Calculated properties

- CaLaMgAl2Si3O12(OH) [P21/m], at 600 K: DFT-r2SCAN phonon frequency at 50% of cumulative κ_lat (grain size 100 nm) 98 cm⁻¹, phonon frequency at 90% of cumulative κ_lat (grain size 100 nm) 492 cm⁻¹